Simulation summary

| formula | symmetry | method | computed bandgap energy [eV] |
|---|---|---|---|
| VSb3Se8 | R-3m | hybrid DFT (HSE06) | 0.0 |
| Mn2Sr2O4Te | Pnma | hybrid DFT (HSE06) | 2.5 |
| SrGeOsO6 | C2 | hybrid DFT (HSE06) | 1.8 |
| ULiS2 | R-3m | hybrid DFT (HSE06) | 0.0 |
| K2SiN2 | Ibam | hybrid DFT (HSE06) | 3.2 |
| Zr3HfGe2C2 | P3m1 | DFT (r2SCAN) | 0.0 |
| Mo4V8Ga3S24 | P1 | hybrid DFT (HSE06) | 1.2 |
| AlBeF5 | C2/c | hybrid DFT (HSE06) | 10.7 |